{"formula": "diffusion of the pair of substitutional Cl and a vacancy on Ni sites along the (110) twin boundary in MnP-type NiSi", "xc": "DFT-r2SCAN", "remark": "not checked against measurements; may depend on the cell's width; the defect's lowest form includes an antisite, and might come apart", "segregation energy of the defect from the NiSi lattice interior (negative = trapped at the boundary) [eV]": -1.03}